Simulation summary

* Hf₄C₂N [C2/m]: r²SCAN interband ε2 (0.5 eV) 31, interband ε2 (0.75 eV) 28, interband ε2 (1 eV) 21, interband ε2 (1.25 eV) 19, interband ε2 (1.5 eV) 17, interband ε2 (2 eV) 11
* CsCu₂BrCl₂ [P2₁/m]: r²SCAN+rVV10 energy above hull 12 meV/atom, cohesive energy 3.32 eV/atom, density 4.46 g/cm³
* Zn₂GaAsO₆ [C2/c]: HSE calculated least direct gap 3.96 eV, calculated band gap with spin-orbit coupling 3.92 eV
* Sc₁₀In₃Sb₃ [P6̄2m]: r²SCAN net spin moment (with spin-orbit coupling) 1.36 μB per formula unit
* ordered Sr₀.₅Ca₀.₅MgIn₂ [R3̄m]: r²SCAN colour CIELAB (L*) 84, colour CIELAB (a*) -2, colour CIELAB (b*) -1, colour CIELAB (C*) 3
* NiAuBi₄ [C2/c]: r²SCAN+rVV10 states at the Fermi level per eV per atom of its element (Ni 3d) 0.51, states at the Fermi level per eV per atom of its element (Au 5d) 0.11, states at the Fermi level per eV per atom of its element (Bi 6s) 0.030, states at the Fermi level per eV per atom of its element (Bi 6p) 0.60
* RuRh₆Zn [P4/mmm]: r²SCAN nearest neighbours (Rh–Rh) 2.66 Å, nearest neighbours (Ru–Rh) 2.66 Å, nearest neighbours (Rh–Zn) 2.68 Å
* Sr₂Pt₄Zn₃In [P4̄m2]: r²SCAN electrons per atom (filled shells, In 5p) 2.4, band centre from the Fermi level (filled shells, In 5p) -3.45 eV